First-principles data

Compound & Symmetry & Case & Theory & Remark & Result & measured \\
\hline
orthorhombic AuLiS & Fddd & - & HSE06 with spin-orbit coupling & - & signed inversion gap at the HSE06 level (positive if normal, negative if inverted) 1.85 eV; energy gap E_g from HSE06 with spin-orbit interaction 1.85 eV; HSE06 topologically non-trivial gap 0.00 eV & - \\
rhombohedral Ti5Ga2N3 & R-3m & - & DFT-r2SCAN & - & phonon-limited resistivity at 300 K along the most conductive direction (r2SCAN, with any spin-orbit correction) 51.96 μΩ·cm & - \\
monoclinic Ca8N5 & C2/m & - & DFT-r2SCAN & - & transport spin polarization (negative if minority spins dominate) -15 %; lowest plasma frequency ω_p along any direction 1.06 eV; largest principal plasma frequency 1.32 eV; resistivity × mean free path (ρλ) 97.4 10⁻¹⁶ Ω m²; ρλ along the best axis 74.5 10⁻¹⁶ Ω m²; ρλ figure of merit along the least favorable axis 141.7 10⁻¹⁶ Ω m² & - \\
five-layer Aurivillius Ti5Bi4Sr2O18 & Aea2 & - & r2SCAN+rVV10 & - & cell volume per atom 12 Å³/atom & - \\
rhombohedral SmPrS3 & R-3 & - & r2SCAN+rVV10 & 4f moments left out & magnetization M 0.0 Bohr magnetons per atom & - \\
tetragonal ZrY4N5 & I4/m & - & DFT-r2SCAN & - & minimum plasma frequency over polarization directions 3.93 eV; principal plasma energy ratio ħω_p,mid/ħω_p,max 0.93; flat-surface absorptance averaged over the solar spectrum 57 %; visible light transmittance of a film 10 nm thick 88 %; −ε_1/ε_2 at 633 nm 0.00; reflectance R at λ = 633 nm 7 % & - \\
Mg3In2Se6 & R3 & - & phonons at Γ and the response to a field (r2SCAN+rVV10) & - & static dielectric constant ε_s (AMSET input) 8.5; effective polar-optical-phonon (POP) energy 26 meV & - \\
monoclinic Ga3Cs5Se7 & C2/m & - & an optimally tuned hybrid (PBE-based, with a spin-orbit correction) & - & calculated lowest direct band gap minus fundamental band gap from the optimally tuned hybrid 0.00 eV & - \\
tetragonal spinel cupric chromite & - & gap: own, wavelength: 242, period: 125, width: 38, height: 188 & Meep, on r2SCAN+U & - & WGP ER (λ = 242 nm) 20.3 dB; wire grid polarizer transmission (242 nm) 25 % & - \\
La3SnSi & Cmmm & - & r2SCAN+rVV10 & - & E_form -0.8 eV/atom & - \\
Ni3Sn & Pmmn & - & DFT-r2SCAN & - & electron–phonon coupling constant times mean square phonon energy in r2SCAN 57 meV²; Allen–Dynes logarithmic average frequency 17.8 meV & - \\
rhombohedral PtMgO3 & R3c & - & DFT-HSE06 & - & calculated E_g^dir 2.82 eV & - \\
hexagonal Ti3ZnN2 & P6_3/mmc & - & DFT-r2SCAN & - & E_form -1.4 eV/atom & - \\
Ag3P11 & Cm & - & DFT-r2SCAN & - & κ_L along a at 300 K (BTE, r2SCAN) 2.25 W m⁻¹ K⁻¹; b-axis lattice thermal conductivity at 300 K from the Boltzmann transport equation with r2SCAN 2.01 W m⁻¹ K⁻¹; κ_L along c at 300 K (r2SCAN-BTE) 1.77 W m⁻¹ K⁻¹; Λ_50 at 300 K (phonon BTE, r2SCAN) 91.0 nm; isotopically pure average lattice thermal conductivity at 300 K (r2SCAN, BTE) 1.98 W m⁻¹ K⁻¹; r2SCAN BTE 4ph share of heat-carrying phonon scattering at T = 300 K 7.7 % & - \\
Mg3Ga2P4 & C2/c & - & r2SCAN+rVV10 & - & E_form -0.5 eV/atom & - \\
monoclinic GeMo2O8 & P2/c & - & DFT-HSE06 & - & calculated E_g 3.9 eV & - \\
monoclinic TiCaGeO5 & C2/c & - & a fit to the RPA's screening (on r2SCAN's bands) & - & range-separation parameter μ 1.39 Å⁻¹ & - \\
tetragonal Cu3SbTe4 & I-42m & - & DFT-r2SCAN & without scattering by electrons; metallic, and in good metals electrons carry most of the heat; the lattice part leaves out scattering by electrons, so may be too high & κ_L along a at 300 K (BTE, r2SCAN) 6.32 W m⁻¹ K⁻¹; b-axis lattice thermal conductivity at 300 K from the Boltzmann transport equation with r2SCAN 6.32 W m⁻¹ K⁻¹; κ_L along c at 300 K (r2SCAN-BTE) 5.10 W m⁻¹ K⁻¹; isotopically pure average lattice thermal conductivity at 300 K (r2SCAN, BTE) 5.99 W m⁻¹ K⁻¹; max. principal κ_L (300 K, BTE, r2SCAN) 6.32 W m⁻¹ K⁻¹ & Cu3SbTe4 (phase not stated): thermal conductivity = 5 W/(m K) (300 K) \\
rhombohedral Cu3LaS3 & R-3 & - & DFT-r2SCAN & - & magnetization M 0.0 Bohr magnetons per atom & - \\
beta-dipotassium chromate & - & (0 1 1) surface plane, without spin polarization & DFT-r2SCAN & - & γ_surf 0.3 J m-2 & - \\
monoclinic V3RbO8 & P2_1/m & - & r2SCAN+rVV10 & - & max. principal κ_L (300 K, BTE, r2SCAN) 2.57 W m⁻¹ K⁻¹ & - \\
rhombohedral NiCoSi4 & R-3m & - & DFT-r2SCAN & - & cell volume per atom 13 Å³/atom & - \\
tetragonal AlAg2BS4 & I-4 & - & derived from AMSET without the carriers' screening of phonons (r2SCAN's bands fitted to HSE06's, with spin-orbit coupling), and from the phonons' Boltzmann equation (r2SCAN) & - & ZT_max (p-type, T = 600 K, κ_ph scaled from 300 K) 0.691 & - \\
K2NaInF6 & Fm-3m & (100) surface & DFT-r2SCAN & - & ionization potential 7.4 eV & - \\
Sc2GeI2 & R-3m & temperature: 900, bands: hse06, carriers: holes, doping: 19 & strained cells' levels (r2SCAN, without spin-orbit coupling) & - & deformation potential constant for holes 2.2 eV & - \\
rhombohedral TlSc2P & R-3m & (10-14) surface plane & DFT-r2SCAN & - & γ_surf 0.8 J m-2 & - \\
Sc2TeS2 & Fddd & (013) surface & DFT-r2SCAN & - & γ_surf 0.4 J m-2 & - \\
trigonal SnAl2Ga3La3O14 & P321 & - & r2SCANh & - & high-frequency dielectric constant 3.52; frequency of the lowest-lying optic mode at the zone centre 15 cm-1; maximum phonon frequency ω_max at Γ (with NAC) 851 cm-1 & - \\
rhombohedral Tl4Ca3 & R-3 & - & DFT-r2SCAN & - & relative width of the superconducting gap distribution on the Fermi surface (r2SCAN functional) 23 %; intrinsic coherence length ξ_0 from r²SCAN 422 nm; clean-limit London penetration depth (r2SCAN) 62 nm; electron–phonon coupling constant times mean square phonon energy 45.2 meV²; ω_log (r2SCAN) 5.3 meV & - \\
orthorhombic TiSc2O5 & Cmc2_1 & - & r2SCANh & without LO-TO splitting & highest phonon wavenumber at q = 0 (without LO–TO splitting) 758 cm-1 & - \\
trigonal Mg2BaSb2 & P-3m1 & - & DFT-HSE06 & - & calculated E_g^dir 2.14 eV & - \\
orthorhombic Hg2MgTe3 & Imm2 & temperature: 300, mass of: Hg, mass: 112.4 & Boltzmann equation in r2SCAN+rVV10, with Hg's mass set to 112.4 & - & share of κ_lat due to interband phonon tunnelling at 300 K (r2SCAN, Boltzmann equation, mass substitution on one element) 12.00 %; four-phonon contribution to the total scattering rate of heat-carrying phonons at 300 K with one element's mass modified (BTE, r2SCAN) 35.0 %; mean free path above which phonons carry half of the heat at 300 K (Boltzmann transport equation, r²SCAN, altered mass for one element) 17.9 nm; κ_L along a at 300 K (BTE, r2SCAN, one element's mass modified) 0.90 W m⁻¹ K⁻¹; κ_L along b at 300 K (r2SCAN, phonon BTE, modified mass for one element) 0.70 W m⁻¹ K⁻¹; r²SCAN Boltzmann transport lattice thermal conductivity κ_lat along c at 300 K with an artificial mass for one element 0.86 W m⁻¹ K⁻¹ & - \\